First-principles data

At the r2SCAN+rVV10 level, H adsorbed on clean GaN(10-10), coverage 18.3 nm⁻² (0.99 nm² cell) (remark: a rebuilt layer, which a real surface needn't reach) shows a number of cleaved back bonds in the supercell of 4.

According to r2SCAN+rVV10, initially bare HfN(100), after adsorbing 1.2 F per nm² (0.81 nm² cell) has a number of cleaved back bonds in the supercell of 0.

According to r2SCAN+rVV10, initially bare Ru(0001), after adsorbing 1.3 I per nm² (0.76 nm² cell) has a number of cleaved back bonds in the supercell of 0.

At the r2SCAN+rVV10 level, fluorinated monoclinic ZrO2(001), with 7.5 bridging F per nm², after replacing 3.7 O per nm² by 2 F each (1.07 nm² cell) shows a number of cleaved back bonds in the supercell of 0.

At the r2SCAN+rVV10 level, initially bare diamond(100), with symmetric dimers (2×1), after adsorbing 1.0 HF per nm² (1.01 nm² cell) (remark: r2SCAN+rVV10's magnetism here may be an artefact) shows a number of cleaved back bonds in the supercell of 0.

According to r2SCAN+rVV10, initially pristine α-MoO3(010) after substitution of 2 Cl for each of 3.1 O atoms per nm² (1.29 nm² cell) (remark: a rebuilt layer, which a real surface needn't reach; the slab may be too thin) has a number of cleaved back bonds in the supercell of 5.